| Formula | Space group | Case | Functional | Remark | Result |
|---|---|---|---|---|---|
| Ge3O8Ti | Immm | lattice fixed to that of SiGe3O8 | MS2 | - | calculated band gap 2.43 eV |
| AsCd2I | P-6m2 | - | DFT (PBEsol) | - | cell volume per atom 26.3 Å³/atom |
| As2Te2S | R3m | - | HSE06@PBE | - | calculated lowest direct bandgap 0.504 eV |
| nickel tin nitride NiSnN2 | P3m1 | - | PET-OMat-S (machine-learned potential) | - | cell volume per atom 13.1 Å³/atom |
| K5NaSe3 | P-62m | at 3 GPa | HSE06@PBE | - | calculated lowest direct bandgap 1.990 eV |
| Ag2PdSn intermetallic | Pm | biaxially strained by +2% in the (001) plane | DFT (r2SCAN) | - | cell volume per atom 18.0 Å³/atom |
| zirconium tantalum carbide ZrTaC2 | R-3m | - | DFT (PBEsol) | - | formation energy from the elements -0.85 eV/atom |
| Ta3WMo4N4 | P4mm | -1.5% biaxial strain in the (001) plane | DFT (PBEsol) | - | calculated band gap 0.00 eV |
| tungsten molybdenum telluride WMoTe4 | P-6m2 | - | DFT (LDA) | without LO-TO splitting | highest-frequency Γ mode without LO–TO splitting 295 cm-1 |
| tungsten titanium silicide WTi3Si4 | Pmm2 | -1.5% [001] uniaxial strain, lateral dimensions fixed | DFT (r2SCAN) | doubtful: the average over energy may be far from the value at the Fermi level itself, and can even change the other way | density of states within about 0.2 eV of the Fermi energy 0.422 states/eV per atom |
| niobium titanium silicide NbTi3Si8 | Pmm2 | -1% axial strain in the [100] direction | DFT (PBEsol) | doubtful: the average over energy may be far from the value at the Fermi level itself, and can even change the other way | density of states within about 0.4 eV of the Fermi energy 0.326 states/eV per atom |
| Ga2SSe | P63mc | +2% axial strain in the [1-100] direction | PBE+D3(BJ) | - | average lateral strain -0.432 % |